## C8H16Ag2N8Pt (space group P-1)
r²SCAN+rVV10 results
ΔEf: 0.0 eV atom⁻¹

## Ca3Bi2 (space group P-3m1)
r²SCAN+rVV10 results
ΔEf: -1.0 eV atom⁻¹
expt.: formation enthalpy -448 kJ/mol (La2O3 type (D5_2), 298 K)

## Ti5Nb2Co2Zn (space group P4/mbm)
r²SCAN results
ΔEf: -0.1 eV atom⁻¹

## C8H14CdO12 (space group P-1)
r²SCAN+rVV10 results
ΔEf: -0.9 eV atom⁻¹

## AgTaNbS4 (space group P3m1)
r²SCAN+rVV10 results
ΔEf: -1.0 eV atom⁻¹

## NiPdIn2 (space group Fm-3m)
r²SCAN results
ΔEf: -0.3 eV atom⁻¹

## LaSeS (space group P4/nmm)
r²SCAN results
ΔEf: -2.1 eV atom⁻¹

## LiTiVSe4 (space group Cm)
r²SCAN results
ΔEf: -1.2 eV atom⁻¹